monoclinic CaHf5N6 (C2/m, no. 12) | r²SCAN | reflectivity (450 nm) 50 % | reflectivity (550 nm) 85 % | reflectivity (633 nm) 89 % | reflectivity (650 nm) 90 %
rhombohedral Ca3Cu8Zn (R3m, no. 160) | r²SCAN | reflectivity (450 nm) 52 % | reflectivity (550 nm) 63 % | reflectivity (633 nm) 65 % | reflectivity (650 nm) 66 %
orthorhombic BaAu2Al3 (Cmcm, no. 63) | r²SCAN | reflectivity (450 nm) 59 % | reflectivity (550 nm) 60 % | reflectivity (633 nm) 61 % | reflectivity (650 nm) 61 %
rhombohedral Eu2NH (R-3m, no. 166) | r²SCAN | reflectivity (450 nm) 21 % | reflectivity (550 nm) 15 % | reflectivity (633 nm) 11 % | reflectivity (650 nm) 13 %
tetragonal Sr2Au4Ga3Al (P-4m2, no. 115) | r²SCAN | reflectivity (450 nm) 66 % | reflectivity (550 nm) 70 % | reflectivity (633 nm) 66 % | reflectivity (650 nm) 65 %
Ca3ScIn4 (P4/mmm) | r²SCAN | reflectivity (450 nm) 55 % | reflectivity (550 nm) 59 % | reflectivity (633 nm) 59 % | reflectivity (650 nm) 59 %
rhombohedral Ba2Pd6BP (R-3m, no. 166) | r²SCAN | reflectivity (450 nm) 42 % | reflectivity (550 nm) 44 % | reflectivity (633 nm) 52 % | reflectivity (650 nm) 51 %
YPd8 (I4/mmm) | r²SCAN | reflectivity (450 nm) 47 % | reflectivity (550 nm) 56 % | reflectivity (633 nm) 62 % | reflectivity (650 nm) 63 %
orthorhombic Sc4AuSnO (Cmcm, no. 63) | r²SCAN | reflectivity (450 nm) 43 % | reflectivity (550 nm) 47 % | reflectivity (633 nm) 50 % | reflectivity (650 nm) 49 %
TiCoRhAl (F-43m) | r²SCAN | reflectivity (450 nm) 51 % | reflectivity (550 nm) 50 % | reflectivity (633 nm) 46 % | reflectivity (650 nm) 46 %
tetragonal Rh4PtGa5 (P4/mmm, no. 123) | r²SCAN | reflectivity (450 nm) 45 % | reflectivity (550 nm) 45 % | reflectivity (633 nm) 49 % | reflectivity (650 nm) 51 %
tetragonal Mg4Pd5Sn (P4/mmm, no. 123) | r²SCAN | reflectivity (450 nm) 41 % | reflectivity (550 nm) 64 % | reflectivity (633 nm) 72 % | reflectivity (650 nm) 75 %
NaAu2 (Fd-3m) | r²SCAN | reflectivity (450 nm) 50 % | reflectivity (550 nm) 52 % | reflectivity (633 nm) 77 % | reflectivity (650 nm) 78 %
orthorhombic Mg2Sn3 (Imma, no. 74) | r²SCAN | reflectivity (450 nm) 54 % | reflectivity (550 nm) 87 % | reflectivity (633 nm) 91 % | reflectivity (650 nm) 91 %
tetragonal Ca2IrPtN (P4/mmm, no. 123) | r²SCAN | reflectivity (450 nm) 55 % | reflectivity (550 nm) 59 % | reflectivity (633 nm) 59 % | reflectivity (650 nm) 60 %
orthorhombic SrAg2AlSi (Imm2, no. 44) | r²SCAN | reflectivity (450 nm) 55 % | reflectivity (550 nm) 44 % | reflectivity (633 nm) 46 % | reflectivity (650 nm) 47 %
RhIrIn2 (Fm-3m) | r²SCAN | reflectivity (450 nm) 43 % | reflectivity (550 nm) 49 % | reflectivity (633 nm) 49 % | reflectivity (650 nm) 50 %
tetragonal Hf4AgZn (P4/mmm, no. 123) | r²SCAN | reflectivity (450 nm) 55 % | reflectivity (550 nm) 50 % | reflectivity (633 nm) 53 % | reflectivity (650 nm) 54 %
orthorhombic Sc2Pt3Si2 (Pbam, no. 55) | r²SCAN | reflectivity (450 nm) 46 % | reflectivity (550 nm) 51 % | reflectivity (633 nm) 52 % | reflectivity (650 nm) 51 %
tetragonal Sr2ScPt4Sn3 (P-4m2, no. 115) | r²SCAN | reflectivity (450 nm) 42 % | reflectivity (550 nm) 49 % | reflectivity (633 nm) 45 % | reflectivity (650 nm) 48 %
Sr3YTe4 (Cmmm) | r²SCAN+rVV10 | reflectivity (450 nm) 21 % | reflectivity (550 nm) 15 % | reflectivity (633 nm) 12 % | reflectivity (650 nm) 12 %
tetragonal SrLaY2Ru (P4/mmm, no. 123) | r²SCAN | reflectivity (450 nm) 53 % | reflectivity (550 nm) 46 % | reflectivity (633 nm) 48 % | reflectivity (650 nm) 49 %
HfGa12 (Im-3) | r²SCAN | reflectivity (450 nm) 80 % | reflectivity (550 nm) 80 % | reflectivity (633 nm) 81 % | reflectivity (650 nm) 81 %
monoclinic Y6NSe3S2 (C2/m, no. 12) | r²SCAN | reflectivity (450 nm) 19 % | reflectivity (550 nm) 45 % | reflectivity (633 nm) 60 % | reflectivity (650 nm) 62 %